We ran DFT-HSE06 on PTeSe3 in P21/c, #14 and found that its computed monolayer energy gap is 1.94 eV.
When Cr2O5 in Cmcm is calculated with DFT-HSE06, the computed monolayer energy gap is 3.16 eV.
When Ba5O4(OH)2 in P-3m1, #164 is calculated with DFT-HSE06, the computed monolayer energy gap is 3.69 eV.
We ran r2SCAN+rVV10 on Sn2GeF8 in C2/m and found that its computed monolayer energy gap is 4.56 eV and its computed monolayer band gap with spin-orbit coupling is 4.54 eV.